{"compound": "Ge-doped polar orthorhombic (Pca2_1) Hf₀.₅Zr₀.₅O₂ with Ge on 3.12% of the cation sites and uncompensated vacancies on 1.56% of the O sites", "system": "zero stress, single Zr₁₆Hf₁₅GeO₆₃ SQS, single domain, axis 1 ∥ long axis, axis 3 ∥ P (fluorite reference)", "method": "r2SCAN+rVV10", "remark": "not checked against measurements", "elastic constant C11 [GPa]": 370, "elastic constant C22 [GPa]": 373, "elastic constant C33 [GPa]": 363, "elastic constant C23 [GPa]": 117, "elastic constant C13 [GPa]": 103, "elastic constant C12 [GPa]": 138}
{"compound": "N(CH₃)₂/Mo₅Si₃(110) (Si-terminated)", "method": "rev-vdW-DF2", "shortest bond from adsorbate N to surface Mo [Å]": 2.18, "C-H bond length within the adsorbate [Å]": 1.10, "C-N bond length within the adsorbate [Å]": 1.48}
{"compound": "initially bare Mo(110), after adsorbing 4.8 N per nm²", "system": "reaction NH3(g) → N(surface) + 3/2 H2(g), 0.84 nm² cell", "method": "r2SCAN+rVV10", "remark": "this method missed its lab check", "mean reaction energy (from zero up to this coverage) [eV]": -1.03}
{"compound": "single gas-phase pair of neutral Be and Ne atoms", "system": "lowest electronic state found, unrestricted calculation", "method": "scalar-relativistic r2SCAN", "net number of unpaired spins (0.6 Å apart)": 0.00, "net number of unpaired spins (0.7 Å apart)": 0.00, "net number of unpaired spins (0.8 Å apart)": 0.00, "net number of unpaired spins (0.9 Å apart)": 0.00, "net number of unpaired spins (1 Å apart)": 0.00, "net number of unpaired spins (1.1 Å apart)": 0.00}
{"compound": "dissociative electron capture by gaseous BH₂ to give BH⁻ and atomic hydrogen", "method": "r2SCAN-D4//ωB97X-D3(BJ)", "remark": "not checked against measurements", "thermochemical threshold energy at 0 K [eV]": 3.40}
{"compound": "amorphous In-Zn-O with In:Zn = 1:2", "system": "In atom (neighbours O at 2.06, 2.08, 2.14, 2.22 and 2.25 Å; nearest metal Zn at 2.97 Å; 4.18 Å from the defect) at an O vacancy (charge +1; the missing O was bonded to 1 In and 2 Zn; nearest metals Zn at 1.9 Å, Zn at 1.9 Å, In at 2.1 Å, Zn at 3.3 Å and Zn at 3.4 Å)", "method": "DFT-r2SCAN", "remark": "a learned potential made the glass; this form is never the stable one in HSE06", "net s spin on the atom (in its PAW sphere) [electrons]": 0.001, "net p spin on the atom (in its PAW sphere) [electrons]": 0.000, "net d spin on the atom (in its PAW sphere) [electrons]": 0.000}
{"compound": "Nb₂N", "space_group": "P3̄1m", "system": "molybdenum diffusion by exchange with a vacancy, on the Nb sublattice, in a pair with one Nb vacancy", "method": "DFT-r2SCAN", "Bader charge of Mo (at the transition state) [e]": 0.36, "magnetic moment of Mo (at the transition state) [μB]": 0.45, "relaxation volume (at the transition state) [Å³]": -2.5, "shortest Mo-N distance (at the transition state) [Å]": 2.02, "shortest Mo-Nb distance (at the transition state) [Å]": 2.52}
{"compound": "CH₃NCH adsorbed on the Ni (111) facet", "method": "rev-vdW-DF2", "remark": "this method missed its lab check", "formation energy (against CH4(g), NH3(g) and H2(g)) [eV]": 1.85}
{"compound": "Ti2SnC MAX phase", "space_group": "P63/mmc", "method": "PBEsol + Boltzmann transport", "remark": "the same calculation in r2SCAN missed its lab check", "phonon-limited resistivity at 295 K (along a) [μΩ cm]": 10.6, "phonon-limited resistivity at 295 K (along c) [μΩ cm]": 24.1, "phonon-limited resistivity at 295 K (averaged over directions) [μΩ cm]": 13.0}
{"compound": "a-InGaZnO₄ (low density, 4.75 g/cc)", "system": "O atom (bonded to 1 In, 1 Ga and 1 Zn; 3.28 Å from the defect) at interstitial H (charge +1; as a hydroxyl; nearest metals In at 2.8 Å, In at 2.8 Å, Ga at 2.8 Å, In at 2.9 Å and Ga at 2.9 Å)", "method": "DFT-r2SCAN", "remark": "such values missed their lab check; a learned potential made the glass", "quadrupole coupling C_Q of ¹⁷O [MHz]": 3.85, "field-gradient asymmetry η": 0.65}
{"compound": "amorphous Si₃N₄ film surface with NH₂ and NH site densities of 4.3 and 4.3 nm⁻², respectively", "system": "reaction [C4H7O2]* + MoCl5 → Cl* + [C4H7O2]MoCl4 at a full inhibitor layer of butanoic acid (bound by nPrCOOH + NH2* → C4H7O2* + NH3; 4.3 per nm²), in-plane cell area 1.16 nm², pressure of the gas 10 Pa", "method": "transition-state theory on r2SCAN+rVV10", "remark": "not checked against measurements; a structure isn't fully relaxed; from a constrained structure, not a true saddle; its edge-sharing tetrahedra may be unusually reactive; its electronic state is in doubt; one patch of a glass that a learned potential made; other bonds change too; the slab has a lower form; with estimated vibrations", "log10 of the prefactor of the reaction from the adsorbed state in s⁻¹ (400 °C)": 10.7, "log10 of the rate constant of the reaction from the adsorbed state in s⁻¹ (400 °C)": -21.1}
{"compound": "ScHCp2 adsorbed on Al/Sc-terminated Al3Sc(111)", "method": "RPBE//rev-vdW-DF2", "remark": "the same calculation in rev-vdW-DF2 missed its lab check", "formation energy (against Sc(s), CH4(g) and H2(g)) [eV]": 10.55}
{"compound": "TiAl₃", "space_group": "I4/mmm", "system": "nickel substitutional on aluminum (NiAl), 4d Wyckoff site of Al, TiAl3 structure type, Pearson symbol tI8", "method": "RPBE + defect scattering theory", "remark": "not checked against measurements", "residual resistivity in the dilute limit (averaged over directions) [μΩ cm per at.%]": 17.3}
{"compound": "Pca2₁ Hf₀.₅Zr₀.₅O₂ with 6.25% Ce on the cation sites", "system": "(111) film, in-plane biaxial strain -3%, a single quasi-random Hf₁₅Zr₁₅Ce₂O₆₄ configuration", "method": "DFT-r2SCAN", "remark": "not checked against measurements", "lattice constant a [Å]": 5.209, "lattice constant b [Å]": 5.035, "lattice constant c [Å]": 5.071}
{"compound": "SiCH₃/Mo₃Si(110) (Si-terminated)", "method": "r2SCAN+rVV10//rev-vdW-DF2", "remark": "the same calculation in rev-vdW-DF2 missed its lab check", "formation energy (against CH4(g), SiH4(g) and H2(g)) [eV]": -0.53}
{"compound": "Σ43 (335)[1-10] symmetric tilt grain boundary in CsCl-type RhAl", "method": "LAK + Landauer transport", "remark": "the same calculation in r2SCAN missed its lab check on pure metals' clean boundaries", "specific resistance [fΩ m²]": 2.84, "mean electron reflection probability [%]": 53.7, "Landauer conductance per area [×10¹⁵ S/m²]": 0.1893}
{"compound": "dissociative electron capture by gaseous ClO₃ to give ClO₂⁻ and atomic oxygen", "method": "ωB97M-V//ωB97X-D3(BJ)", "remark": "not checked against measurements", "thermochemical threshold energy at 0 K [eV]": -0.61}
{"compound": "CH₃Cl/RuAl(100) (Al-terminated)", "method": "detailed balance with unit sticking on optB88-vdW//rev-vdW-DF2", "remark": "the same calculation in rev-vdW-DF2 missed its lab check on binding energies", "log10 of the desorption rate constant in s⁻¹ (200 °C)": 10.8, "log10 of the desorption rate constant in s⁻¹ (300 °C)": 11.3, "log10 of the desorption rate constant in s⁻¹ (400 °C)": 11.7}
{"compound": "adlayer of TiCp on Si-terminated C54-TiSi2(111)", "system": "slab area 1.36 × 10⁻¹⁴ cm² per cell", "method": "rev-vdW-DF2", "remark": "not checked against measurements", "mean formation energy per adsorbate (0.7 per nm², against Ti(s), CH4(g) and H2(g)) [eV]": 3.11, "mean formation energy per adsorbate (1.5 per nm², against Ti(s), CH4(g) and H2(g)) [eV]": 3.10, "mean formation energy per adsorbate (2.2 per nm², against Ti(s), CH4(g) and H2(g)) [eV]": 3.18, "mean formation energy per adsorbate (2.9 per nm², against Ti(s), CH4(g) and H2(g)) [eV]": 3.21, "mean formation energy per adsorbate (4.4 per nm², against Ti(s), CH4(g) and H2(g)) [eV]": 4.13}
{"compound": "C₆H₆(ads) on Ru(101̄5)", "system": "slab area 1.69 × 10⁻¹⁴ cm² per cell", "method": "rev-vdW-DF2", "remark": "a forced packing, past saturation", "work function (3.0 per nm²) [eV]": 3.54, "mean Bader charge per adsorbate (3.0 per nm²) [e]": -0.47}
{"compound": "BMe3 adsorbed on Si(100)-(2×1), with one H on each dimer atom", "system": "molecularly adsorbed at 0.85 per nm²", "method": "r2SCAN+rVV10", "shortest nonbonded distance from adsorbate B to surface H [Å]": 2.47, "largest change in C-H bond length on adsorption [Å]": 0.010}
{"compound": "Σ19 (32-50)[0001] symmetric tilt grain boundary in hcp Hf", "method": "DFT-r2SCAN", "remark": "this method missed its lab check; may depend on the cell's size", "grain boundary energy [J/m²]": 0.624, "excess volume per area [Å]": 0.04}
{"compound": "electron-impact fragmentation of GeOBr₂ gas into the cation GeBr₂⁺ and the atomic anion O⁻", "method": "B2GP-PLYP-D3(BJ)//ωB97X-D3(BJ)", "remark": "not checked against measurements", "thermochemical threshold energy at 0 K [eV]": 11.64}
{"compound": "amorphous multicomponent oxide with In, Ga and Zn cations in a mole ratio of 3:1:1", "system": "O atom (bonded to 3 In and 1 Ga; 2.98 Å from the defect) at an O vacancy holding one H (charge -1; as H on metal; the missing O was bonded to 2 In and 1 Ga; nearest metals Ga at 1.9 Å, In at 2.2 Å, In at 2.5 Å, In at 3.5 Å and In at 3.7 Å)", "method": "DFT-r2SCAN", "remark": "not checked against measurements; a learned potential made the glass; it may ionize in a larger cell; metals trap two of the electrons, and in HSE06 such forms are almost never as stable as charge +1; without the cell's charged background, about 0.2 eV higher per unit of positive charge; with the core hole its sign may differ", "initial-state O 1s binding-energy shift (relative to its element's mean in the defect-free film) [eV]": 0.74, "initial-state O 1s binding-energy shift (relative to the same atom without the defect) [eV]": 0.18}
{"compound": "cubic BAs", "space_group": "F4̄3m", "system": "nickel substitutional on boron (NiB)", "method": "r2SCAN with HSE06 band edges", "remark": "a charge may not be stable; this method missed its lab check", "lowest stable charge [e]": -2}
{"compound": "AlN(0001), with NH2 on three in four of the top Al atoms and NH3 on the rest", "system": "Mo(C6H6)2 adsorbed, 1.00 nm² cell, gas at 10 Pa", "method": "transition-state theory on rev-vdW-DF2//r2SCAN+rVV10", "remark": "not checked against measurements; a structure isn't fully relaxed; the polar slab has an unscreened field", "log10 of the equilibrium fractional coverage by the intact molecule, ignoring reactions (250 °C)": -8.0}
{"compound": "Ta(CH₃)₃Cl* + AlH₃Cl* → TaH(CH₃)₃Cl* + AlH₂Cl* on Al₃Ta(110) (Al termination)", "method": "harmonic transition-state theory on rev-vdW-DF2", "remark": "this method missed its lab check on barriers", "log10 of the forward rate constant in s⁻¹ (200 °C, per site at unit coverages)": 6.7, "log10 of the forward rate constant in s⁻¹ (300 °C, per site at unit coverages)": 7.9, "log10 of the forward rate constant in s⁻¹ (400 °C, per site at unit coverages)": 8.7, "log10 of the backward rate constant in s⁻¹ (300 °C, per site at unit coverages)": 7.8}
{"compound": "clean (010)-oriented NiSi surface (Pnma convention, b shorter than a and c)", "system": "Si atom (bonded to H and 3 C) of intact adsorbed SiHMe3, surface concentration Γ = 0.89 nm⁻²", "method": "r2SCAN+rVV10", "remark": "the thin slab distorts; the surface is metastable, as it has a lower form", "bond length Si-H [Å]": 1.55, "bond length Si-C [Å]": 1.86, "height above the adsorbate-free surface's top heavy atom [Å]": 3.0}
{"compound": "product complex for the gas-phase protonolysis reaction Hf(CH₃O)₄ + HCl → Hf(CH₃O)₃Cl + CH₃OH", "system": "multiplicity = 1", "method": "ωB97X-D3(BJ)", "entropy at 298 K and 1 bar relative to the separated reactants [J/(mol K)]": -134.4, "total Hirshfeld charge on the first reactant's atoms [e]": 0.11}
{"compound": "Cu", "space_group": "Fm3̄m", "system": "substitutional Si-F pair (both on Cu sites), 1.80 Å pair in a 108-site cell, parent sites 2.53 Å apart, 4 host atoms common to both first shells", "method": "DFT-r2SCAN", "change in the relaxation volume on pairing [Å³]": 2.4, "largest displacement of a host atom [Å]": 0.13, "Bader charge of Si [e]": 0.64, "shortest Si-Cu distance [Å]": 2.44, "displacement of Si off the lattice site [Å]": 0.13, "Bader charge of F [e]": -0.89}
{"compound": "Si-terminated TaSi₂(101̄2) surface with one Si atom at 4.2 Å depth replaced by Ge", "method": "RPBE on rescaled rev-vdW-DF2 geometries", "remark": "the same calculation in rev-vdW-DF2 missed its lab check on pure metals", "substitution energy (Ge taken from solid Ge, Si returned to solid Si) [eV]": 0.54}
{"compound": "Σ37 (610)[001] symmetric tilt grain boundary in CsCl-type NiAl", "method": "DFT-PBEsol", "remark": "not checked against measurements", "grain boundary energy [J/m²]": 1.034}